Computed values

LAK run on ZrSn2S6, sheet finished: ionization potential = 7.15 eV
rev-vdW-DF2 run on BaGeO2, sheet finished: ionization potential = 3.24 eV
HSE03 run on Bi5SbS9, isolated sheet, in-plane εxx = εyy = +1% finished: ionization potential = 6.54 eV
LDA run on Sn2S3Se, isolated sheet, in-plane εxx = εyy = +1% (remark: doubtful) finished: ionization potential = 6.51 eV
PBE run on WMoO6, isolated sheet (remark: doubtful) finished: ionization potential = 8.25 eV
HSE06@PBE run on SnO, isolated sheet, in-plane εxx = εyy = +1.6% finished: ionization potential = 6.05 eV
PW91 run on SnBiSbTe4, isolated sheet, in-plane εxx = εyy = -3% finished: ionization potential = 4.77 eV
PBE+D3(BJ) run on Bi2STe2, isolated sheet (remark: doubtful) finished: ionization potential = 6.08 eV
r2SCAN run on InGaS2, isolated sheet, constrained to the InGaSe2 lattice (remark: doubtful) finished: ionization potential = 6.41 eV
PBEsol run on Mg2H2O3, isolated sheet, in-plane εxx = εyy = +0.75% finished: ionization potential = 3.78 eV
RPBE run on WTe2, isolated sheet finished: ionization potential = 4.56 eV
HSE06 run on Sb2STe2, isolated sheet, in-plane εxx = εyy = -0.75% (remark: doubtful) finished: ionization potential = 4.94 eV
PBEsol run on WSSe, isolated sheet, in-plane εxx = εyy = +2% (remark: doubtful) finished: ionization potential = 5.77 eV
PBEsol run on Bi2Sc2SeTe5, isolated sheet (remark: doubtful) finished: ionization potential = 4.66 eV
LDA run on WMoS4, isolated sheet finished: ionization potential = 6.12 eV
PW91 run on GeCrTe3, isolated sheet finished: ionization potential = 4.99 eV
HSE06 run on CdI2, isolated sheet, in-plane εxx = εyy = +0.8% finished: ionization potential = 7.02 eV
PBE run on MoS2, isolated sheet, +0.8% in-plane uniaxial strain perpendicular to the shortest lattice vector finished: ionization potential = 5.93 eV
HSE06 run on ScTeCl, isolated sheet, +1.2% in-plane uniaxial strain perpendicular to the shortest lattice vector finished: ionization potential = 7.51 eV
PBEsol run on BiSbSeTe2, isolated sheet (remark: doubtful) finished: ionization potential = 5.00 eV
PBEsol run on BiSbSe2Te, sheet finished: ionization potential = 5.59 eV
r2SCAN+D3(BJ) run on Sb2SSeI2, isolated sheet, in-plane εxx = εyy = -3% finished: ionization potential = 6.24 eV
PBE run on CaCdCl4, isolated sheet finished: ionization potential = 8.06 eV
HSEsol run on BiSbSe3, sheet finished: ionization potential = 6.02 eV
r2SCAN run on AlIn4GaTe3Se3, isolated sheet, in-plane εxx = εyy = -1.5% (remark: doubtful) finished: ionization potential = 5.78 eV
HSE06 run on MoSSe, sheet, +1% biaxial strain in its plane (remark: doubtful) finished: ionization potential = 6.41 eV
LDA run on BiSb3Se3Te3, sheet, +3% uniaxial strain in its plane, at right angles to a shortest lattice vector, other dimensions held (remark: doubtful) finished: ionization potential = 5.77 eV
PBE run on HfZrSe4, isolated sheet, +3% uniaxial strain along the shortest lattice vector finished: ionization potential = 5.60 eV
PBE+D3 run on As2STe2, isolated sheet (remark: doubtful) finished: ionization potential = 5.92 eV
PBE run on Mo2SSe3, isolated sheet, +1.5% uniaxial strain along the shortest lattice vector (remark: doubtful) finished: ionization potential = 5.32 eV
r2SCAN run on Ga4TeSe2S, isolated sheet (remark: doubtful) finished: ionization potential = 5.56 eV
PBE run on SnBiScTe4, isolated sheet (remark: doubtful) finished: ionization potential = 4.54 eV